At the r2SCAN+rVV10 level, an In atom (bonded to 3 Br, and to O of the surface) of intact adsorbed InBr3 on α-cristobalite SiO2(101) surface with 4.9 single silanol groups per nm² (coverage 0.61 × 10¹⁴ cm⁻²) shows a shortest bond length In-Br of 2.45 Å, a longest bond length In-Br of 2.49 Å, a bond length In-O (to the surface) of 2.23 Å and a height above the adsorbate-free surface's top heavy atom of 2.1 Å.